- wurtzite gallium(III) nitride (P63mc, no. 186), Li–F complex (Li_Ga–F_i), charge -2, spin 1/2, about Cs symmetry, nucleus: Ga with 4 N at 1.88 to 1.97 Å, 1.88 Å from the atom with the most spin: PBEsol on HSE06 geometries (remark: the isotropic part lacks core polarization) ⁶⁹Ga isotropic hyperfine coupling -81.8 MHz, dipolar hyperfine coupling T(⁶⁹Ga) (A∥ = A_iso + 2T) 2.23 MHz
- monoclinic gallium(III) oxide, C–Fe complex (C_O–Fe_Ga), charge +3, spin 2, on the Ga site with 6 O at a mean 2.00 Å and the O site with 3 Ga at a mean 1.87 Å, about Cs symmetry, nucleus: Ga with 3 O at 1.82 to 1.91 Å, 2.64 Å from the atom with the most spin, mean of 2 alike: PBEsol on HSE06 geometries (remark: the isotropic part lacks core polarization) ⁶⁹Ga isotropic hyperfine coupling 21.6 MHz, dipolar hyperfine coupling T(⁶⁹Ga) (A∥ = A_iso + 2T) 2.08 MHz